Relaxed structures from a DFT study of Cd on C's site in SiC (P63mc); 4H polytype, hexagonal (h) C site, neutral

They can include metastable forms, forms that only their symmetry keeps from distorting, and reference structures, such as a clean host or a free molecule. Many lattices were held, and may come from another functional.

A supercell with the defect (35 C, 1 Cd and 36 Si atoms, net moment 2 μB), relaxed in r2SCAN:
72
Lattice="9.228 0 0 4.614 7.9917 0 0 0 10.0714" pbc="T T T"
Si 4.615 2.667 0.011
Si 3.082 5.322 0.011
Si 6.148 5.323 0.011
Si 9.229 5.324 0.003
Si 7.69 7.99 0.003
Si 10.768 7.99 0.003
C 1.601 2.697 1.779
C 7.629 2.697 1.779
C 4.615 7.917 1.779
C 6.157 -0.001 1.894
C 4.616 2.661 1.889
C 3.076 5.325 1.889
C 6.154 5.326 1.889
C 9.229 5.321 1.894
C 7.688 7.991 1.894
Si 9.229 1.773 2.076
Si 3.072 1.783 2.502
Si 6.158 1.784 2.503
Si 4.615 4.437 2.511
Si 7.685 4.428 2.502
Si 10.774 4.427 2.503
Si 6.141 7.1 2.503
Si 9.229 7.101 2.522
Si 12.317 7.101 2.502
Cd 9.228 1.774 4.324
C 3.118 1.768 4.403
C 6.111 1.77 4.404
C 4.615 4.437 4.407
C 7.675 4.475 4.402
C 10.785 4.476 4.404
C 6.177 7.067 4.404
C 9.229 7.101 4.413
C 12.28 7.068 4.403
Si 4.614 2.665 5.035
Si 3.081 5.324 5.035
Si 6.151 5.323 5.035
Si 9.23 5.326 5.035
Si 7.691 7.988 5.035
Si 10.766 7.989 5.035
Si 1.823 2.825 5.204
Si 7.406 2.826 5.205
Si 4.615 7.661 5.204
C 4.614 2.661 6.921
C 3.077 5.327 6.921
C 6.154 5.324 6.921
C 9.23 5.327 6.918
C 7.692 7.988 6.918
C 10.766 7.989 6.918
C 1.58 2.685 7.023
C 7.651 2.685 7.023
C 4.615 7.943 7.023
Si 1.551 0.879 7.565
Si 4.615 0.887 7.557
Si 7.68 0.879 7.565
Si 3.111 3.569 7.592
Si 6.119 3.569 7.593
Si 9.229 3.563 7.565
Si 4.615 6.174 7.592
Si 7.69 6.212 7.557
Si 10.769 6.213 7.557
C 1.547 0.881 9.438
C 7.683 0.881 9.438
C 3.111 3.569 9.443
C 6.119 3.569 9.443
C 9.229 3.558 9.438
C 4.615 6.174 9.443
C 4.615 0.888 9.451
C 7.689 6.212 9.451
C 10.769 6.212 9.451
Si 1.571 2.679 10.01
Si 7.66 2.679 10.01
Si 4.615 7.953 10.01

A supercell with the defect (127 C, 1 Cd and 128 Si atoms, net moment 2 μB), relaxed in r2SCAN:
256
Lattice="12.304 0 0 6.152 10.6556 0 0 0 20.1428" pbc="T T T"
C 1.599 2.7 1.768
C 10.703 2.702 1.768
C 6.153 10.58 1.767
C 3.069 0.004 1.888
C 6.152 0.001 1.887
C 9.235 0.004 1.888
C 4.618 2.667 1.874
C 7.685 2.668 1.874
C 3.081 5.329 1.874
C 6.152 5.328 1.877
C 9.222 5.329 1.875
C 12.304 5.32 1.888
C 4.615 7.986 1.874
C 7.688 7.986 1.874
C 10.764 7.991 1.887
C 13.843 7.991 1.887
Si 12.303 1.775 2.079
Si 3.075 1.789 2.498
Si 6.153 1.781 2.508
Si 9.23 1.79 2.497
Si 4.617 4.442 2.508
Si 7.689 4.442 2.508
Si 10.756 4.433 2.499
Si 13.853 4.432 2.498
Si 6.153 7.102 2.508
Si 9.224 7.102 2.51
Si 12.304 7.101 2.516
Si 15.384 7.102 2.508
Si 7.679 9.763 2.498
Si 10.763 9.77 2.517
Si 13.846 9.77 2.517
Si 16.931 9.762 2.497
Cd 12.304 1.776 4.333
C 3.143 1.778 4.408
C 6.154 1.776 4.407
C 9.165 1.779 4.407
C 4.623 4.446 4.41
C 7.687 4.446 4.41
C 10.735 4.494 4.408
C 13.876 4.497 4.408
C 6.155 7.099 4.41
C 9.23 7.106 4.409
C 12.305 7.104 4.413
C 15.381 7.106 4.408
C 7.721 9.714 4.408
C 16.89 9.713 4.407
C 10.767 9.769 4.413
C 13.844 9.769 4.413
Si 3.077 0 5.038
Si 6.153 0 5.034
Si 9.228 0 5.038
Si 4.65 2.672 5.042
Si 7.656 2.673 5.042
Si 6.154 5.329 5.039
Si 12.304 5.329 5.038
Si 3.1 5.356 5.042
Si 9.208 5.357 5.039
Si 4.604 7.958 5.041
Si 7.705 7.961 5.039
Si 10.766 7.992 5.034
Si 13.842 7.992 5.034
Si 1.83 2.833 5.206
Si 10.474 2.834 5.206
Si 6.153 10.317 5.205
C 3.074 0.002 6.928
C 6.153 0.001 6.924
C 9.231 0.002 6.927
C 4.621 2.669 6.937
C 7.684 2.669 6.936
C 3.083 5.332 6.937
C 6.153 5.328 6.932
C 9.222 5.332 6.935
C 12.305 5.326 6.928
C 4.615 7.985 6.936
C 7.691 7.985 6.935
C 10.766 7.992 6.924
C 13.843 7.992 6.924
C 1.583 2.69 7.035
C 10.723 2.691 7.033
C 6.154 10.606 7.033
Si 1.546 0.883 7.585
Si 4.616 0.889 7.561
Si 7.688 0.889 7.561
Si 10.758 0.884 7.584
Si 3.109 3.571 7.619
Si 6.152 3.553 7.571
Si 9.194 3.572 7.618
Si 12.304 3.561 7.585
Si 4.615 6.215 7.57
Si 7.689 6.215 7.569
Si 10.763 6.217 7.561
Si 13.844 6.217 7.561
Si 6.153 8.84 7.618
Si 9.228 8.877 7.561
Si 12.304 8.879 7.554
Si 15.38 8.877 7.561
C 12.302 8.878 9.447
C 1.539 0.885 9.47
C 4.612 0.889 9.454
C 7.689 0.889 9.454
C 10.762 0.885 9.469
C 3.093 3.561 9.493
C 6.15 3.552 9.461
C 9.208 3.561 9.492
C 12.302 3.553 9.47
C 4.614 6.214 9.461
C 7.688 6.214 9.46
C 10.763 6.213 9.454
C 13.842 6.213 9.454
C 6.151 8.857 9.492
C 9.225 8.878 9.454
C 15.38 8.877 9.454
Si 1.543 2.666 10.087
Si 4.621 2.663 10.093
Si 7.682 2.663 10.092
Si 10.76 2.666 10.086
Si 3.079 5.334 10.093
Si 6.152 5.327 10.084
Si 9.224 5.334 10.092
Si 12.303 5.33 10.082
Si 4.61 7.985 10.092
Si 7.693 7.985 10.092
Si 10.766 7.992 10.074
Si 13.841 7.991 10.074
Si 6.151 10.649 10.086
Si 9.23 10.654 10.082
Si 12.303 10.654 10.074
Si 15.377 10.654 10.081
C 1.539 2.665 11.967
C 4.618 2.661 11.972
C 7.686 2.661 11.971
C 10.765 2.665 11.967
C 6.152 5.328 11.966
C 9.229 5.333 11.971
C 12.304 5.33 11.964
C 15.38 5.333 11.972
C 7.694 7.99 11.971
C 10.767 7.993 11.959
C 13.841 7.993 11.959
C 16.914 7.99 11.971
C 6.152 10.654 11.967
C 9.23 10.654 11.964
C 12.304 10.654 11.959
C 15.378 10.654 11.964
Si 3.078 1.776 12.594
Si 6.153 1.772 12.597
Si 9.228 1.776 12.594
Si 12.305 1.777 12.593
Si 4.615 4.441 12.595
Si 7.691 4.441 12.595
Si 10.768 4.442 12.594
Si 13.843 4.442 12.594
Si 6.153 7.104 12.595
Si 9.233 7.107 12.597
Si 12.305 7.107 12.592
Si 15.377 7.107 12.597
Si 7.693 9.768 12.594
Si 10.769 9.767 12.591
Si 13.841 9.767 12.591
Si 16.917 9.768 12.594
C 3.079 1.777 14.481
C 6.154 1.773 14.482
C 9.229 1.777 14.481
C 12.306 1.778 14.48
C 4.616 4.442 14.483
C 7.692 4.442 14.483
C 10.769 4.443 14.481
C 13.844 4.443 14.481
C 6.154 7.106 14.483
C 9.234 7.108 14.482
C 12.306 7.108 14.481
C 15.378 7.108 14.482
C 7.694 9.77 14.481
C 10.77 9.768 14.481
C 13.842 9.768 14.481
C 16.919 9.769 14.481
Si 0.001 0.001 15.098
Si 3.08 0 15.101
Si 6.153 -0.001 15.107
Si 9.227 0 15.101
Si 1.54 2.665 15.098
Si 4.618 2.662 15.1
Si 7.689 2.662 15.1
Si 10.767 2.665 15.098
Si 6.153 5.329 15.104
Si 9.231 5.332 15.1
Si 12.305 5.332 15.101
Si 15.38 5.332 15.1
Si 7.695 7.992 15.1
Si 10.769 7.994 15.107
Si 13.842 7.994 15.107
Si 16.916 7.992 15.1
C 1.542 2.666 16.978
C 4.619 2.661 16.979
C 7.685 2.661 16.979
C 10.763 2.666 16.978
C 6.153 5.328 16.987
C 9.229 5.334 16.979
C 12.304 5.333 16.983
C 15.38 5.334 16.979
C 7.696 7.989 16.979
C 10.768 7.993 16.993
C 13.841 7.993 16.993
C 16.913 7.989 16.979
C 6.152 10.652 16.978
C 9.233 10.653 16.983
C 12.304 10.654 16.993
C 15.376 10.653 16.983
Si 1.542 0.885 17.601
Si 4.614 0.887 17.619
Si 7.689 0.887 17.619
Si 10.762 0.885 17.601
Si 3.087 3.558 17.595
Si 6.151 3.551 17.614
Si 9.216 3.558 17.595
Si 12.304 3.556 17.601
Si 4.613 6.215 17.614
Si 7.69 6.215 17.615
Si 10.766 6.216 17.619
Si 13.841 6.216 17.619
Si 6.152 8.865 17.595
Si 9.228 8.879 17.619
Si 12.303 8.879 17.625
Si 15.379 8.879 17.619
C 1.542 0.883 19.484
C 4.612 0.887 19.513
C 7.688 0.887 19.513
C 10.759 0.883 19.484
C 3.099 3.564 19.467
C 6.15 3.551 19.505
C 9.201 3.564 19.466
C 12.302 3.556 19.484
C 4.613 6.213 19.505
C 7.688 6.214 19.506
C 10.764 6.214 19.513
C 13.84 6.214 19.513
C 6.15 8.849 19.466
C 9.226 8.878 19.513
C 12.302 8.878 19.519
C 15.378 8.878 19.513
Si 3.071 0.001 20.132
Si 6.151 0 20.139
Si 9.231 0.001 20.132
Si 1.566 2.68 20.064
Si 4.615 2.668 20.126
Si 7.687 2.668 20.125
Si 10.736 2.681 20.064
Si 3.08 5.326 20.126
Si 6.151 5.327 20.129
Si 9.222 5.326 20.126
Si 12.303 5.323 20.132
Si 4.616 7.986 20.125
Si 7.686 7.987 20.126
Si 10.764 7.99 20.14
Si 13.842 7.99 20.139
Si 6.152 10.62 20.064

A supercell with the defect (35 C, 1 Cd and 36 Si atoms, net moment 2 μB), relaxed in HSE06 with r2SCAN's correction to the forces for the k-mesh:
72
Lattice="9.2062 0 0 4.6031 7.9728 0 0 0 10.0483" pbc="T T T"
Si 4.601 2.661 0.01
Si 3.071 5.311 0.01
Si 6.13 5.311 0.01
Si 9.204 5.313 0.001
Si 7.669 7.972 0.001
Si 10.739 7.972 0.001
C 1.599 2.694 1.769
C 7.609 2.694 1.769
C 4.604 7.898 1.769
C 3.066 0.002 1.888
C 6.142 0.002 1.888
C 4.604 2.656 1.885
C 3.068 5.315 1.884
C 6.139 5.316 1.884
C 9.207 5.311 1.888
Si 9.21 1.773 2.053
Si 3.065 1.784 2.495
Si 6.148 1.785 2.495
Si 4.606 4.431 2.503
Si 7.67 4.42 2.495
Si 10.75 4.42 2.495
Si 6.128 7.09 2.495
Si 9.21 7.089 2.514
Si 12.291 7.09 2.495
Cd 9.212 1.78 4.3
C 3.114 1.773 4.391
C 6.105 1.775 4.392
C 4.61 4.436 4.395
C 7.663 4.472 4.39
C 10.765 4.472 4.391
C 6.167 7.06 4.392
C 9.213 7.093 4.401
C 12.259 7.062 4.39
Si 3.072 0.003 5.021
Si 6.141 0.004 5.021
Si 4.606 2.664 5.019
Si 3.076 5.318 5.019
Si 6.139 5.316 5.019
Si 9.211 5.319 5.021
Si 1.822 2.825 5.194
Si 7.39 2.827 5.195
Si 4.607 7.648 5.193
C 6.137 0 6.9
C 4.603 2.657 6.901
C 3.07 5.317 6.901
C 6.14 5.315 6.901
C 9.208 5.317 6.9
C 7.674 7.972 6.9
C 1.577 2.682 7.008
C 7.632 2.682 7.008
C 4.605 7.926 7.007
Si 1.545 0.877 7.545
Si 4.601 0.886 7.538
Si 7.659 0.877 7.545
Si 9.205 3.555 7.546
Si 7.67 6.198 7.538
Si 10.741 6.199 7.538
Si 3.104 3.563 7.574
Si 6.1 3.562 7.574
Si 4.602 6.158 7.573
C 1.537 0.877 9.414
C 4.598 0.884 9.427
C 7.658 0.876 9.414
C 9.201 3.548 9.414
C 3.099 3.56 9.419
C 6.096 3.56 9.419
C 4.598 6.155 9.419
C 7.664 6.195 9.427
C 10.737 6.195 9.427
Si 1.565 2.675 9.981
Si 7.637 2.675 9.981
Si 4.601 7.933 9.981

A supercell with the defect (35 C, 1 Cd and 36 Si atoms, net moment 2 μB), relaxed in PBEsol with r2SCAN's correction to the forces for the k-mesh:
72
Lattice="9.2371 0 0 4.6185 7.9995 0 0 0 10.0796" pbc="T T T"
Si 4.615 2.669 0.009
Si 3.079 5.328 0.009
Si 6.151 5.329 0.009
Si 9.234 5.331 0
Si 7.694 7.997 0
Si 10.774 7.998 0
C 1.601 2.701 1.786
C 7.636 2.702 1.783
C 4.62 7.926 1.783
C 3.077 0.001 1.892
C 6.162 0.001 1.892
C 4.619 2.664 1.889
C 6.16 5.334 1.889
C 9.238 5.33 1.893
C 12.315 5.332 1.889
Si 9.239 1.778 2.06
Si 3.077 1.787 2.503
Si 6.167 1.789 2.502
Si 4.622 4.446 2.509
Si 7.696 4.438 2.502
Si 10.785 4.437 2.504
Si 6.151 7.112 2.503
Si 9.241 7.113 2.521
Si 12.33 7.112 2.502
Cd 9.241 1.784 4.329
C 3.125 1.774 4.4
C 6.127 1.779 4.401
C 4.626 4.451 4.404
C 7.694 4.493 4.399
C 10.798 4.49 4.402
C 6.195 7.085 4.401
C 9.247 7.119 4.414
C 12.298 7.09 4.4
Si 3.085 0.002 5.037
Si 6.163 0.006 5.037
Si 4.621 2.677 5.037
Si 3.09 5.337 5.038
Si 6.157 5.333 5.037
Si 9.242 5.34 5.037
Si 1.845 2.845 5.211
Si 7.399 2.852 5.211
Si 4.628 7.653 5.211
C 6.158 0.001 6.921
C 4.618 2.665 6.923
C 6.163 5.334 6.923
C 9.239 5.335 6.922
C 12.316 5.337 6.923
C 7.7 7.998 6.921
C 1.577 2.687 7.028
C 7.663 2.688 7.028
C 4.621 7.958 7.028
Si 1.551 0.88 7.57
Si 4.616 0.888 7.561
Si 7.685 0.88 7.568
Si 3.112 3.574 7.593
Si 6.121 3.574 7.594
Si 9.236 3.567 7.57
Si 4.618 6.179 7.593
Si 7.696 6.219 7.562
Si 10.777 6.221 7.561
C 1.541 0.879 9.446
C 7.684 0.879 9.445
C 3.107 3.57 9.449
C 6.116 3.57 9.448
C 9.231 3.559 9.445
C 4.612 6.175 9.448
C 4.612 0.886 9.456
C 7.689 6.215 9.456
C 10.772 6.215 9.456
Si 1.567 2.682 10.015
Si 7.663 2.682 10.014
Si 4.616 7.961 10.013
